Relaxed structures from a DFT study of Cu substituting for Ni at the Σ5 (310)[001] symmetric tilt grain boundary in fluorite NiSi2

They can include metastable forms and reference structures, such as a clean host or a free molecule. Learned potentials proposed many of the starting structures, and made any amorphous part.

A periodic cell (CuNi55Si112), relaxed in r2SCAN with the first 26 atoms held:
168
Lattice="5.3861 8.5162 0 -5.3861 8.5162 0 0 0 24.5604" pbc="T T T"
Ni -2.555 5.174 0.981
Ni 2.831 5.174 0.981
Si -3.897 9 1.099
Si 1.489 9.001 1.099
Si -1.43 9.138 1.162
Si 3.956 9.138 1.162
Ni 0.074 2.162 1.95
Ni 0.074 10.678 1.95
Ni -0.148 6.167 22.592
Ni -0.148 14.683 22.592
Si -3.992 10.443 22.722
Si 1.394 10.443 22.722
Si -1.388 10.543 22.737
Si 3.998 10.544 22.737
Si -1.474 4.523 23.595
Si -1.474 13.039 23.595
Si 1.407 4.787 23.678
Ni -2.56 8.873 23.684
Ni 2.826 8.874 23.684
Si 1.407 13.303 23.678
Ni -4.142 7.049 24.383
Si -1.248 7.027 24.362
Ni 1.244 7.049 24.383
Si 4.138 7.027 24.362
Si 0.133 2.947 24.469
Si 0.133 11.463 24.469
Si -3.953 6.646 2.029
Si 1.435 6.646 2.029
Si -1.298 6.663 2.138
Si 4.088 6.661 2.139
Si -1.292 3.991 2.63
Si 1.468 3.997 2.635
Si -1.293 12.507 2.63
Si 1.468 12.513 2.637
Ni -2.609 8.313 3.02
Ni 2.78 8.312 3.02
Ni 0.085 5.717 3.649
Si -3.975 10.015 3.688
Si -1.248 10.02 3.714
Si 1.413 10.014 3.687
Si 4.141 10.019 3.715
Ni 0.085 14.232 3.653
Ni -2.614 11.724 4.499
Ni 2.774 11.722 4.501
Si -3.982 7.415 4.582
Si -1.243 7.43 4.62
Si 1.405 7.414 4.58
Si 4.144 7.432 4.624
Si -1.272 4.874 5.319
Si 1.43 4.872 5.32
Si -1.273 13.39 5.323
Si 1.433 13.387 5.321
Ni 0.098 0.619 5.433
Ni 0.097 9.133 5.428
Si -1.281 2.312 6.205
Si 1.459 2.315 6.208
Si -1.275 10.832 6.199
Si 1.456 10.831 6.207
Ni -2.624 6.555 6.259
Ni 2.76 6.557 6.26
Ni 0.079 4.011 6.996
Ni 0.08 12.528 6.997
Si -3.957 8.265 7.107
Si -1.262 8.258 7.097
Si 1.42 8.258 7.107
Si 4.119 8.266 7.104
Si -1.27 5.673 7.909
Si 1.406 5.68 7.91
Ni -2.573 9.948 7.919
Ni 2.791 9.944 7.926
Si -1.262 14.197 7.901
Si 1.403 14.202 7.906
Si 1.446 3.147 8.687
Si -1.259 3.158 8.712
Si -1.229 11.659 8.729
Si 1.435 11.663 8.693
Ni 0.041 7.375 8.765
Ni 0.05 15.907 8.76
Ni 2.787 4.805 9.549
Ni -2.625 4.816 9.559
Si -3.961 9.09 9.597
Si 1.413 9.065 9.6
Si -1.295 9.107 9.75
Si 4.083 9.12 9.778
Ni 0.144 2.344 10.308
Si -3.993 6.509 10.449
Si 1.399 6.478 10.446
Si -1.387 6.581 10.449
Si 4.02 6.572 10.426
Ni 0.167 10.842 10.362
Si 1.489 3.971 11.316
Si 1.472 12.533 11.327
Si -1.406 3.752 11.379
Ni 2.602 8.12 11.387
Ni -2.808 8.174 11.404
Si -1.387 12.325 11.37
Si 1.524 10.072 12.026
Si -4.227 9.974 12.106
Cu -1.307 10.008 12.072
Ni 4.074 10.012 12.08
Si -0.1 5.562 12.187
Si -0.087 14.126 12.198
Ni -2.779 11.86 13.255
Ni 2.587 11.885 13.281
Si 1.429 7.913 13.423
Si -1.486 8.01 13.426
Si 3.904 8.037 13.38
Si -3.935 7.9 13.459
Ni -0.054 6.349 14.23
Ni -0.056 14.886 14.24
Si 3.965 10.389 14.312
Si -4.048 10.383 14.427
Si -1.422 10.365 14.354
Si 1.272 10.361 14.381
Si -1.446 4.52 14.927
Si 1.317 4.526 14.909
Si -1.447 13.047 14.917
Si 1.305 13.047 14.921
Ni -2.763 8.72 15.324
Ni 2.608 8.73 15.29
Ni -0.065 2.791 15.93
Ni -0.07 11.321 15.938
Si -4.128 7.016 16.009
Si -1.393 7.011 15.979
Si 1.259 7.018 15.995
Si 3.977 7.027 15.97
Ni -2.761 5.31 16.785
Ni 2.622 5.314 16.782
Si -4.136 9.6 16.915
Si -1.389 9.622 16.885
Si 1.254 9.605 16.901
Si 3.987 9.617 16.86
Si -1.419 3.641 17.599
Si 1.285 3.642 17.604
Si -1.425 12.162 17.604
Si 1.287 12.157 17.606
Ni -0.084 7.897 17.716
Ni -0.096 16.414 17.715
Si -1.447 6.201 18.495
Si 1.287 6.201 18.488
Ni 2.636 10.475 18.544
Si -1.451 14.717 18.493
Si 1.284 14.718 18.488
Ni -2.752 10.477 18.55
Ni -0.073 4.499 19.274
Ni -0.073 13.015 19.274
Si -4.117 8.768 19.39
Si -1.415 8.767 19.398
Si 1.274 8.768 19.389
Si 3.968 8.768 19.397
Si -1.395 2.828 20.196
Si 1.272 2.837 20.195
Ni -2.8 7.084 20.206
Ni 2.587 7.082 20.208
Si -1.395 11.345 20.199
Si 1.274 11.351 20.191
Si -1.438 5.363 20.967
Si 1.252 5.356 20.995
Si -1.437 13.879 20.968
Si 1.252 13.872 20.995
Ni -0.037 1.129 21.055
Ni -0.035 9.645 21.054
Ni -2.771 12.22 21.839
Ni 2.615 12.219 21.837
Si -1.414 7.946 21.878
Si 3.972 7.946 21.878
Si -4.076 7.908 22.085
Si 1.311 7.908 22.085

A periodic cell (CuNi55Si112), relaxed in r2SCAN with the first 26 atoms held:
168
Lattice="5.3861 8.5162 0 -5.3861 8.5162 0 0 0 24.5604" pbc="T T T"
Ni -2.555 5.174 0.981
Ni 2.831 5.174 0.981
Si -3.897 9 1.099
Si 1.489 9.001 1.099
Si -1.43 9.138 1.162
Si 3.956 9.138 1.162
Ni 0.074 2.162 1.95
Ni 0.074 10.678 1.95
Ni -0.148 6.167 22.592
Ni -0.148 14.683 22.592
Si -3.992 10.443 22.722
Si 1.394 10.443 22.722
Si -1.388 10.543 22.737
Si 3.998 10.544 22.737
Si -1.474 4.523 23.595
Si -1.474 13.039 23.595
Si 1.407 4.787 23.678
Ni -2.56 8.873 23.684
Ni 2.826 8.874 23.684
Si 1.407 13.303 23.678
Ni -4.142 7.049 24.383
Si -1.248 7.027 24.362
Ni 1.244 7.049 24.383
Si 4.138 7.027 24.362
Si 0.133 2.947 24.469
Si 0.133 11.463 24.469
Si -3.952 6.646 2.027
Si 1.433 6.645 2.029
Si -1.298 6.661 2.138
Si 4.087 6.662 2.137
Si -1.293 3.99 2.628
Si 1.467 3.996 2.635
Si -1.293 12.506 2.628
Si 1.468 12.512 2.634
Ni -2.607 8.311 3.019
Ni 2.778 8.312 3.018
Ni 0.083 5.715 3.65
Ni 0.084 14.233 3.645
Si -3.974 10.012 3.686
Si -1.248 10.018 3.712
Si 1.411 10.011 3.686
Si 4.14 10.016 3.712
Ni -2.614 11.721 4.498
Ni 2.774 11.719 4.495
Si -3.981 7.411 4.578
Si -1.245 7.429 4.622
Si 1.402 7.414 4.577
Si 4.142 7.43 4.619
Si -1.275 4.871 5.318
Si 1.429 4.868 5.318
Si -1.275 13.39 5.313
Si 1.433 13.386 5.31
Ni 0.099 0.613 5.427
Ni 0.095 9.131 5.428
Si -1.278 2.308 6.197
Si 1.456 2.31 6.204
Si -1.278 10.827 6.197
Si 1.457 10.827 6.2
Ni -2.629 6.551 6.257
Ni 2.757 6.556 6.253
Ni 0.076 4.007 6.993
Ni 0.083 12.529 6.981
Si -3.963 8.258 7.108
Si -1.267 8.257 7.102
Si 1.418 8.256 7.106
Si 4.121 8.259 7.098
Si -1.271 5.673 7.905
Si 1.398 5.683 7.9
Ni -2.583 9.94 7.918
Ni 2.801 9.939 7.913
Si -1.264 14.193 7.892
Si 1.399 14.201 7.907
Si 1.436 3.133 8.681
Si -1.259 3.154 8.709
Si -1.238 11.659 8.691
Si 1.449 11.664 8.67
Ni 0.035 7.376 8.766
Ni 0.04 15.899 8.765
Ni 2.779 4.798 9.526
Ni -2.619 4.813 9.552
Si -3.964 9.083 9.594
Si 1.417 9.065 9.586
Si -1.31 9.12 9.803
Si 4.065 9.107 9.784
Ni 0.133 2.333 10.31
Ni 0.169 10.849 10.296
Si -3.999 6.492 10.45
Si 1.385 6.465 10.439
Si -1.393 6.586 10.445
Si 3.995 6.569 10.43
Si 1.474 3.963 11.267
Si -1.366 12.254 11.31
Si 1.468 12.511 11.308
Si -1.418 3.737 11.385
Ni 2.556 8.123 11.392
Ni -2.829 8.171 11.403
Si -4.358 9.861 12.126
Ni -1.191 9.981 12.107
Si 1.314 10.012 12.059
Ni 4.065 9.977 12.076
Si -0.115 5.552 12.184
Si -0.124 14.09 12.189
Cu -2.731 11.986 13.248
Ni 2.557 11.852 13.252
Si 1.438 7.891 13.435
Si -1.476 8.034 13.373
Si 3.912 8.024 13.367
Si -3.913 7.845 13.462
Ni -0.065 6.351 14.228
Ni -0.049 14.867 14.239
Si -1.405 10.373 14.315
Si 3.958 10.39 14.301
Si -4.034 10.402 14.397
Si 1.297 10.363 14.41
Si -1.463 4.517 14.909
Si 1.312 13.034 14.915
Si 1.297 4.557 14.978
Si -1.407 13.075 15.007
Ni -2.759 8.734 15.302
Ni 2.619 8.722 15.296
Ni -0.067 2.791 15.918
Ni -0.068 11.307 15.947
Si -4.123 7.028 16.004
Si -1.398 7.024 15.973
Si 1.255 7.022 16.003
Si 3.988 7.028 15.977
Ni -2.763 5.313 16.779
Ni 2.623 5.324 16.815
Si -4.134 9.6 16.901
Si -1.391 9.615 16.878
Si 1.259 9.598 16.909
Si 3.994 9.62 16.86
Si -1.418 3.643 17.595
Si 1.28 3.638 17.61
Si -1.422 12.157 17.617
Si 1.289 12.157 17.611
Ni -0.086 7.894 17.72
Ni -0.089 16.414 17.716
Si -1.449 6.198 18.493
Si 1.284 6.206 18.506
Ni -2.755 10.475 18.547
Ni 2.64 10.475 18.545
Si -1.446 14.725 18.511
Si 1.287 14.717 18.488
Ni -0.075 4.496 19.276
Ni -0.07 13.016 19.279
Si -4.115 8.769 19.39
Si -1.417 8.768 19.396
Si 1.274 8.769 19.392
Si 3.971 8.768 19.399
Si -1.395 2.827 20.199
Si 1.271 2.834 20.195
Ni -2.798 7.083 20.206
Ni 2.587 7.088 20.219
Si -1.396 11.345 20.199
Si 1.276 11.352 20.193
Si -1.438 5.362 20.967
Si 1.251 5.357 20.997
Si -1.438 13.88 20.971
Si 1.254 13.873 20.998
Ni -0.036 1.128 21.056
Ni -0.037 9.646 21.053
Ni -2.771 12.22 21.838
Ni 2.616 12.219 21.84
Si -1.414 7.946 21.878
Si 3.974 7.948 21.882
Si -4.075 7.907 22.084
Si 1.31 7.909 22.088

A periodic cell (CuNi55Si112), relaxed in r2SCAN with the first 26 atoms held:
168
Lattice="5.3861 8.5162 0 -5.3861 8.5162 0 0 0 24.5604" pbc="T T T"
Ni -2.555 5.174 0.981
Ni 2.831 5.174 0.981
Si -3.897 9 1.099
Si 1.489 9.001 1.099
Si -1.43 9.138 1.162
Si 3.956 9.138 1.162
Ni 0.074 2.162 1.95
Ni 0.074 10.678 1.95
Ni -0.148 6.167 22.592
Ni -0.148 14.683 22.592
Si -3.992 10.443 22.722
Si 1.394 10.443 22.722
Si -1.388 10.543 22.737
Si 3.998 10.544 22.737
Si -1.474 4.523 23.595
Si -1.474 13.039 23.595
Si 1.407 4.787 23.678
Ni -2.56 8.873 23.684
Ni 2.826 8.874 23.684
Si 1.407 13.303 23.678
Ni -4.142 7.049 24.383
Si -1.248 7.027 24.362
Ni 1.244 7.049 24.383
Si 4.138 7.027 24.362
Si 0.133 2.947 24.469
Si 0.133 11.463 24.469
Si -3.951 6.646 2.028
Si 1.435 6.646 2.027
Si -1.296 6.661 2.137
Si 4.09 6.66 2.137
Si -1.291 3.99 2.627
Si 1.47 3.995 2.635
Si -1.291 12.506 2.628
Si 1.47 12.511 2.634
Ni -2.605 8.31 3.019
Ni 2.781 8.31 3.018
Ni 0.087 5.715 3.646
Ni 0.088 14.231 3.649
Si -3.972 10.012 3.684
Si -1.244 10.016 3.713
Si 1.415 10.012 3.683
Si 4.142 10.016 3.712
Ni -2.61 11.719 4.498
Ni 2.777 11.72 4.494
Si -3.976 7.411 4.58
Si -1.24 7.428 4.62
Si 1.408 7.41 4.577
Si 4.146 7.429 4.619
Si -1.269 4.87 5.315
Si 1.434 4.868 5.313
Si -1.269 13.386 5.315
Si 1.436 13.383 5.315
Ni 0.101 0.614 5.424
Ni 0.101 9.13 5.425
Si -1.271 2.313 6.195
Si 1.46 2.31 6.203
Si -1.274 10.823 6.198
Si 1.462 10.827 6.2
Ni -2.619 6.549 6.258
Ni 2.764 6.551 6.255
Ni 0.084 4.011 6.988
Ni 0.087 12.521 6.989
Si -3.959 8.255 7.101
Si -1.259 8.258 7.099
Si 1.428 8.258 7.1
Si 4.127 8.257 7.093
Si -1.262 5.673 7.908
Si 1.404 5.681 7.899
Ni -2.582 9.935 7.914
Ni 2.812 9.944 7.912
Si -1.261 14.183 7.892
Si 1.411 14.193 7.906
Si 1.446 3.14 8.677
Si -1.24 3.155 8.713
Si -1.25 11.663 8.701
Si 1.447 11.661 8.686
Ni 0.047 7.386 8.766
Ni 0.05 15.891 8.756
Ni 2.776 4.799 9.542
Ni -2.607 4.802 9.556
Si -3.96 9.072 9.591
Si 1.407 9.108 9.566
Si -1.314 9.112 9.795
Si 4.111 9.127 9.767
Ni 0.161 2.336 10.313
Ni 0.14 10.859 10.309
Si 1.388 6.46 10.432
Si 4.028 6.545 10.409
Si -1.389 6.578 10.438
Si -3.991 6.475 10.451
Si 1.481 3.98 11.313
Si 1.483 12.492 11.314
Si -1.396 3.716 11.405
Ni -2.821 8.143 11.402
Cu 2.583 8.172 11.442
Si -1.405 12.253 11.39
Si -4.094 10.003 12.076
Ni -1.28 9.99 12.095
Ni 4.18 9.962 12.114
Si -0.112 5.572 12.186
Si 1.115 10.005 12.152
Si -0.119 14.082 12.192
Ni -2.818 11.859 13.265
Ni 2.565 11.857 13.262
Si -3.947 7.888 13.446
Si -1.485 8.026 13.378
Si 1.435 7.908 13.517
Si 3.913 8.032 13.454
Ni -0.065 6.351 14.236
Ni -0.062 14.861 14.24
Si -1.419 10.386 14.31
Si 3.961 10.391 14.316
Si -4.083 10.368 14.416
Si 1.331 10.397 14.465
Si -1.46 4.521 14.921
Si 1.302 4.523 14.913
Si -1.461 13.031 14.924
Si 1.303 13.041 14.923
Ni -2.77 8.72 15.302
Ni 2.621 8.739 15.341
Ni -0.075 2.796 15.935
Ni -0.084 11.313 15.949
Si -4.129 7.013 16.005
Si -1.407 7.016 15.976
Si 1.25 7.017 16.012
Si 3.986 7.018 15.983
Ni -2.767 5.307 16.789
Ni 2.617 5.314 16.785
Si -4.134 9.599 16.907
Si -1.403 9.616 16.871
Si 1.242 9.604 16.93
Si 3.998 9.626 16.89
Si -1.425 3.641 17.606
Si 1.28 3.641 17.605
Si -1.432 12.161 17.609
Si 1.279 12.158 17.614
Ni -0.098 7.895 17.721
Ni -0.087 16.411 17.721
Si -1.454 6.198 18.497
Si 1.281 6.201 18.492
Ni -2.758 10.474 18.55
Si -1.453 14.716 18.496
Si 1.284 14.715 18.493
Ni 2.631 10.478 18.559
Ni -0.075 4.498 19.277
Ni -0.079 13.016 19.28
Si -4.116 8.766 19.394
Si -1.422 8.768 19.4
Si 1.267 8.766 19.396
Si 3.968 8.768 19.401
Si -1.396 2.829 20.203
Si 1.269 2.836 20.196
Ni -2.801 7.082 20.211
Ni 2.585 7.083 20.208
Si -1.399 11.343 20.198
Si 1.268 11.354 20.2
Si -1.439 5.363 20.969
Si 1.25 5.355 20.997
Si -1.441 13.88 20.971
Si 1.25 13.872 20.998
Ni -0.038 1.128 21.057
Ni -0.04 9.645 21.056
Ni -2.772 12.219 21.839
Ni 2.614 12.221 21.841
Si -1.416 7.945 21.879
Si 3.97 7.945 21.879
Si -4.076 7.908 22.086
Si 1.309 7.908 22.086

A periodic cell (CuNi55Si112), relaxed in r2SCAN with the first 26 atoms held:
168
Lattice="5.3861 8.5162 0 -5.3861 8.5162 0 0 0 24.5604" pbc="T T T"
Ni -2.555 5.174 0.981
Ni 2.831 5.174 0.981
Si -3.897 9 1.099
Si 1.489 9.001 1.099
Si -1.43 9.138 1.162
Si 3.956 9.138 1.162
Ni 0.074 2.162 1.95
Ni 0.074 10.678 1.95
Ni -0.148 6.167 22.592
Ni -0.148 14.683 22.592
Si -3.992 10.443 22.722
Si 1.394 10.443 22.722
Si -1.388 10.543 22.737
Si 3.998 10.544 22.737
Si -1.474 4.523 23.595
Si -1.474 13.039 23.595
Si 1.407 4.787 23.678
Ni -2.56 8.873 23.684
Ni 2.826 8.874 23.684
Si 1.407 13.303 23.678
Ni -4.142 7.049 24.383
Si -1.248 7.027 24.362
Ni 1.244 7.049 24.383
Si 4.138 7.027 24.362
Si 0.133 2.947 24.469
Si 0.133 11.463 24.469
Si -3.95 6.646 2.03
Si 1.435 6.646 2.03
Si -1.295 6.659 2.138
Si 4.09 6.66 2.138
Si -1.292 3.989 2.63
Si 1.47 3.995 2.637
Si -1.291 12.505 2.63
Si 1.47 12.51 2.637
Ni -2.601 8.31 3.021
Ni 2.782 8.31 3.022
Ni 0.087 14.23 3.649
Ni 0.088 5.715 3.652
Si -3.971 10.011 3.685
Si -1.24 10.016 3.718
Si 1.413 10.012 3.688
Si 4.143 10.017 3.715
Ni -2.609 11.717 4.501
Ni 2.774 11.718 4.5
Si -3.977 7.41 4.579
Si -1.238 7.43 4.626
Si 1.409 7.411 4.584
Si 4.147 7.427 4.623
Si -1.272 4.87 5.318
Si 1.437 4.868 5.318
Si -1.267 13.384 5.319
Si 1.432 13.383 5.319
Ni 0.104 0.614 5.428
Ni 0.106 9.133 5.439
Si -1.273 2.308 6.198
Si -3.922 10.824 6.206
Si -1.276 10.825 6.21
Si 1.469 10.827 6.218
Ni 2.768 6.55 6.26
Ni -2.625 6.551 6.259
Ni 0.082 4.01 6.99
Ni 0.084 12.524 6.998
Si -3.96 8.254 7.107
Si -1.263 8.258 7.104
Si 1.437 8.258 7.112
Si 4.132 8.252 7.099
Si -1.265 5.677 7.902
Si 1.411 5.679 7.907
Ni -2.582 9.936 7.938
Ni 2.826 9.936 7.939
Si -1.266 14.183 7.911
Si 1.411 14.191 7.913
Si 1.452 3.15 8.669
Si -1.24 3.155 8.711
Si -1.223 11.652 8.73
Si 1.444 11.652 8.69
Ni 0.049 7.377 8.761
Ni 0.045 15.891 8.772
Ni -2.603 4.796 9.558
Ni 2.776 4.791 9.56
Si -3.941 9.027 9.605
Si 1.42 9.06 9.601
Si -1.283 9.116 9.803
Si 4.059 9.08 9.815
Ni 0.185 10.839 10.348
Cu 0.181 2.329 10.409
Si 1.385 6.478 10.445
Si -1.363 6.561 10.428
Si 4.007 6.554 10.437
Si -3.991 6.47 10.455
Si 1.459 12.522 11.329
Si -1.465 3.766 11.428
Si 1.54 4.046 11.386
Ni -2.776 8.096 11.406
Ni 2.576 8.1 11.411
Si -1.374 12.256 11.39
Si 1.44 10.048 12.049
Ni 3.951 10.047 12.037
Ni -1.375 10.032 12.066
Si -3.816 10.067 12.068
Si -0.12 5.557 12.203
Si -0.115 14.099 12.205
Ni -2.767 11.9 13.331
Ni 2.549 11.887 13.312
Si -3.952 7.914 13.44
Si 1.422 7.911 13.443
Si -1.473 8.043 13.397
Si 3.904 8.058 13.389
Ni -0.064 6.355 14.238
Ni -0.063 14.892 14.238
Si -1.401 10.369 14.318
Si 3.966 10.38 14.296
Si -4.105 10.369 14.401
Si 1.265 10.355 14.403
Si -1.462 4.526 14.932
Si 1.306 4.535 14.933
Si -1.439 13.052 14.948
Si 1.289 13.054 14.934
Ni -2.772 8.73 15.304
Ni 2.607 8.731 15.301
Ni -0.081 2.805 15.928
Ni -0.074 11.322 15.949
Si -4.13 7.025 16
Si -1.41 7.021 15.971
Si 1.255 7.019 15.999
Si 3.975 7.029 15.97
Ni -2.771 5.318 16.79
Ni 2.62 5.32 16.793
Si -4.139 9.608 16.903
Si -1.402 9.626 16.87
Si 1.252 9.609 16.909
Si 3.983 9.626 16.863
Si -1.429 3.647 17.6
Si 1.279 3.644 17.6
Si -1.431 12.164 17.608
Si 1.284 12.159 17.611
Ni -0.094 7.902 17.712
Ni -0.096 16.419 17.712
Si -1.452 6.205 18.494
Si 1.28 6.208 18.491
Ni -2.76 10.479 18.548
Ni 2.634 10.478 18.55
Si -1.451 14.723 18.497
Si 1.278 14.724 18.49
Ni -0.077 4.501 19.271
Ni -0.077 13.019 19.276
Si -4.119 8.77 19.388
Si -1.421 8.772 19.394
Si 1.269 8.77 19.387
Si 3.967 8.771 19.397
Si -1.396 2.829 20.198
Si 1.268 2.839 20.195
Ni -2.802 7.086 20.207
Ni 2.584 7.087 20.209
Si -1.399 11.346 20.197
Si 1.27 11.355 20.194
Si -1.44 5.365 20.967
Si 1.25 5.357 20.994
Si -1.441 13.882 20.969
Si 1.251 13.874 20.996
Ni -0.038 1.129 21.055
Ni -0.039 9.647 21.052
Ni -2.773 12.221 21.839
Ni 2.615 12.221 21.838
Si -1.415 7.946 21.877
Si 3.971 7.946 21.878
Si -4.076 7.909 22.085
Si 1.309 7.91 22.085

A periodic cell (CuNi55Si112), relaxed in r2SCAN with the first 26 atoms held:
168
Lattice="5.3861 8.5162 0 -5.3861 8.5162 0 0 0 24.5604" pbc="T T T"
Ni -2.555 5.174 0.981
Ni 2.831 5.174 0.981
Si -3.897 9 1.099
Si 1.489 9.001 1.099
Si -1.43 9.138 1.162
Si 3.956 9.138 1.162
Ni 0.074 2.162 1.95
Ni 0.074 10.678 1.95
Ni -0.148 6.167 22.592
Ni -0.148 14.683 22.592
Si -3.992 10.443 22.722
Si 1.394 10.443 22.722
Si -1.388 10.543 22.737
Si 3.998 10.544 22.737
Si -1.474 4.523 23.595
Si -1.474 13.039 23.595
Si 1.407 4.787 23.678
Ni -2.56 8.873 23.684
Ni 2.826 8.874 23.684
Si 1.407 13.303 23.678
Ni -4.142 7.049 24.383
Si -1.248 7.027 24.362
Ni 1.244 7.049 24.383
Si 4.138 7.027 24.362
Si 0.133 2.947 24.469
Si 0.133 11.463 24.469
Si -3.951 6.647 2.029
Si 1.435 6.647 2.028
Si -1.298 6.663 2.138
Si 4.089 6.662 2.138
Si -1.291 3.992 2.629
Si 1.469 3.998 2.634
Si -1.291 12.508 2.628
Si 1.468 12.514 2.636
Ni -2.606 8.313 3.02
Ni 2.78 8.313 3.019
Ni 0.086 5.719 3.648
Ni 0.086 14.235 3.649
Si -3.972 10.016 3.686
Si -1.245 10.02 3.713
Si 1.415 10.015 3.686
Si 4.14 10.02 3.713
Ni -2.61 11.726 4.495
Ni 2.776 11.724 4.499
Si -3.98 7.416 4.58
Si -1.24 7.433 4.622
Si 1.407 7.415 4.581
Si 4.145 7.433 4.622
Si -1.272 4.878 5.317
Si 1.435 4.875 5.315
Si -1.272 13.393 5.318
Si 1.435 13.391 5.317
Ni 0.1 0.62 5.428
Ni 0.102 9.136 5.428
Si -1.274 2.317 6.2
Si 1.459 2.319 6.2
Si -1.272 10.834 6.196
Si 1.46 10.833 6.206
Ni -2.623 6.559 6.26
Ni 2.763 6.557 6.26
Ni 0.083 4.019 6.987
Ni 0.084 12.533 6.99
Si -3.96 8.265 7.105
Si -1.261 8.266 7.1
Si 1.428 8.265 7.108
Si 4.123 8.266 7.101
Si -1.262 5.681 7.905
Si 1.404 5.69 7.91
Ni 2.807 9.949 7.919
Ni -2.579 9.953 7.909
Si -1.263 14.197 7.907
Si 1.404 14.206 7.908
Si -1.245 3.16 8.707
Si 1.449 3.155 8.677
Si -1.246 11.677 8.708
Si 1.447 11.668 8.682
Ni 0.047 7.389 8.765
Ni 0.044 15.905 8.764
Ni -2.609 4.812 9.55
Ni 2.777 4.815 9.554
Si -3.967 9.091 9.574
Si 1.424 9.088 9.592
Si -1.301 9.125 9.776
Si 4.085 9.126 9.797
Ni 0.157 2.351 10.301
Ni 0.152 10.863 10.306
Si -3.997 6.485 10.444
Si -1.382 6.582 10.43
Si 4 6.591 10.435
Si 1.393 6.494 10.451
Si 1.484 3.991 11.309
Si 1.483 12.504 11.307
Si -1.398 3.728 11.39
Ni -2.816 8.16 11.367
Ni 2.57 8.163 11.397
Si -1.404 12.248 11.39
Si -4.101 10.01 12.054
Ni -1.262 9.986 12.081
Si 1.239 10 12.081
Ni 4.17 9.98 12.1
Si -0.115 5.565 12.182
Si -0.123 14.082 12.18
Ni 2.568 11.854 13.249
Si -1.467 8.009 13.32
Ni -2.825 11.848 13.262
Si -3.954 7.867 13.383
Si 1.445 7.892 13.438
Si 3.904 8.03 13.373
Ni -0.065 6.354 14.224
Ni -0.061 14.868 14.223
Si -1.385 10.407 14.28
Si 3.956 10.383 14.305
Si -4.132 10.382 14.389
Si 1.315 10.37 14.417
Si -1.464 4.51 14.911
Si 1.297 4.522 14.911
Si -1.458 13.034 14.915
Si 1.306 13.031 14.904
Cu -2.765 8.711 15.281
Ni 2.619 8.72 15.298
Ni -0.088 2.797 15.939
Ni -0.069 11.311 15.933
Si -4.157 6.974 16.008
Si -1.379 6.974 15.984
Si 1.26 7.013 15.993
Si 3.978 7.016 15.965
Ni -2.768 5.301 16.787
Ni 2.619 5.31 16.777
Si -4.165 9.618 16.919
Si -1.368 9.636 16.881
Si 1.261 9.595 16.908
Si 3.978 9.614 16.87
Si -1.43 3.638 17.61
Si 1.278 3.648 17.603
Si -1.425 12.166 17.6
Si 1.28 12.151 17.61
Ni -0.094 7.893 17.713
Ni -0.092 16.41 17.713
Si -1.454 6.196 18.5
Si 1.284 6.199 18.487
Ni -2.755 10.471 18.536
Si -1.453 14.714 18.492
Si 1.283 14.714 18.495
Ni 2.63 10.47 18.552
Ni -0.075 4.498 19.277
Ni -0.077 13.014 19.276
Si -4.117 8.763 19.394
Si -1.419 8.764 19.401
Si 1.266 8.764 19.392
Si 3.969 8.765 19.397
Si -1.397 2.826 20.199
Si 1.272 2.833 20.191
Ni -2.801 7.08 20.21
Ni 2.585 7.081 20.205
Si -1.399 11.341 20.194
Si 1.27 11.351 20.196
Si -1.438 5.361 20.97
Si 1.251 5.354 20.997
Si -1.439 13.878 20.969
Si 1.249 13.87 20.997
Ni -0.037 1.128 21.055
Ni -0.04 9.644 21.056
Ni -2.771 12.217 21.836
Ni 2.614 12.219 21.839
Si -1.416 7.945 21.88
Si 3.97 7.945 21.878
Si -4.076 7.908 22.086
Si 1.31 7.908 22.085
